- loss of one H atom from adsorbed CH3CH2CH2CH2 to the surface, forming CH3CH2CH2CH* and H*, on Si-terminated CoSi2(111): rev-vdW-DF2 (remark: this method missed its lab check) activation energy (Ea) relative to the adsorbed reactant state 0.59 eV
- reaction Al(N(CH3)2)3* → Al(N(CH3)2)2* + N(CH3)2* on Al-terminated γ-TiAl(110): rev-vdW-DF2 (remark: this method missed its lab check) activation energy (Ea) relative to the adsorbed reactant state 0.60 eV, transition-state energy relative to the gas-phase reactant -2.11 eV
- BF2* dissociation to BF* + F* at the (111) surface of molybdenum: RPBE//rev-vdW-DF2 activation energy (Ea) relative to the adsorbed reactant state 0.50 eV
- the reaction SiCl(CH3)2* → SiClCH3* + CH3* on Ir(111): RPBE//rev-vdW-DF2 activation energy (Ea) relative to the adsorbed reactant state 0.66 eV
- the reaction Al(Me-amd)(C2H5)* → Al(Me-amd)* + C2H5* on Al/Co-terminated CoAl(110), Me-amd: N,N'-dimethylacetamidinate: r²SCAN+rVV10//rev-vdW-DF2 (remark: the same calculation in rev-vdW-DF2 missed its lab check; the slab's lower magnetic state isn't used) activation energy (Ea) relative to the adsorbed reactant state 0.24 eV
- the reaction CH3CH(CH3)OH* → CH3C(CH3)OH* + H* on W(110): RPBE//rev-vdW-DF2 activation energy (Ea) relative to the adsorbed reactant state 1.17 eV, transition-state energy relative to the gas-phase reactant 0.91 eV
- SiI3* → SiI2* + I* on the Sc/Si-terminated ScSi(010) surface (lattice constants c < a < b): r²SCAN+rVV10//rev-vdW-DF2 (remark: the same calculation in rev-vdW-DF2 missed its lab check; the program warned about an electronic state; the saddle is mainly another motion than the bond's breaking; a reactant or product has no intact minimum; further bonds break past the saddle) activation energy (Ea) relative to the adsorbed reactant state 0.25 eV
- the reaction Al(CH3)3* → Al(CH3)2* + CH3* on Al-terminated θ-CuAl2(001): r²SCAN+rVV10//rev-vdW-DF2 (remark: the same calculation in rev-vdW-DF2 missed its lab check) activation energy (Ea) relative to the adsorbed reactant state 0.10 eV, transition-state energy relative to the gas-phase reactant -1.03 eV
- reaction Al(acac)(CH3)* → Al(acac)* + CH3* on Rh(211), acac: acetylacetonate: rev-vdW-DF2 (remark: this method missed its lab check) activation energy (Ea) relative to the adsorbed reactant state 0.09 eV
- reaction Ti(N(CH3)2)2Cp(NH)* → Ti(HN(CH3)2)(N(CH3)2)CpN* on N/Ti-terminated TiN(100): RPBE//rev-vdW-DF2 (remark: a much lower path may exist) activation energy (Ea) relative to the adsorbed reactant state 0.57 eV
- NCCHO* dissociation to CHCN* + O* at the (111) surface of copper: r²SCAN+rVV10//rev-vdW-DF2 (remark: the same calculation in rev-vdW-DF2 missed its lab check) activation energy (Ea) relative to the adsorbed reactant state 1.10 eV, transition-state energy relative to the gas-phase reactant -0.02 eV
- COOH(ads) → CO2(ads) + H(ads) on NiAl(110) with mixed Al/Ni termination: optB88-vdW//rev-vdW-DF2 (remark: the same calculation in rev-vdW-DF2 missed its lab check) activation energy (Ea) relative to the adsorbed reactant state 0.96 eV
- the reaction Al(CH3)2(Cp)* → Al(CH3)2* + (Cp)* on Al/Ir-terminated IrAl(110): r²SCAN+rVV10//rev-vdW-DF2 (remark: the same calculation in rev-vdW-DF2 missed its lab check) activation energy (Ea) relative to the adsorbed reactant state 0.69 eV, transition-state energy relative to the gas-phase reactant -2.94 eV
- reaction N(CH3)2* → CH3NCH2* + H* on Si-terminated tetragonal MoSi2(112) precovered with 1.6 N(CH3)2 per nm², supercell area of 1.24 nm²: optB88-vdW//rev-vdW-DF2 (remark: the same calculation in rev-vdW-DF2 missed its lab check on clean surfaces' barriers) activation energy (Ea) relative to the adsorbed reactant state 1.20 eV, transition-state energy relative to the separately adsorbed products 0.87 eV, ΔEa,app (covered − clean), with gas-phase reference states 0.13 eV
- the reaction SiH3F* → SiH2F* + H* on Si-terminated IrSi(011) (axes b < a < c): r²SCAN+rVV10//rev-vdW-DF2 (remark: the same calculation in rev-vdW-DF2 missed its lab check; it probably has a faster way to split; DFT didn't follow the whole path; the saddle is mainly another motion than the bond's breaking) activation energy (Ea) relative to the adsorbed reactant state 0.01 eV, transition-state energy relative to the gas-phase reactant -0.36 eV
- surface dissociation step NHNH(ad) → 2 NH(ad) on ruthenium(10-11): RPBE//rev-vdW-DF2 activation energy (Ea) relative to the adsorbed reactant state 0.61 eV, transition-state energy relative to the gas-phase reactant -1.78 eV